Al3NiRu2 [P-3m1]
functional: r2SCAN meta-GGA
square root of the Fermi-surface average of v_F²: 7.82 10⁵ m/s
plasma frequency along the a axis: 5.37 eV
plasma frequency along the b axis: 5.37 eV
ħω_p,c: 4.71 eV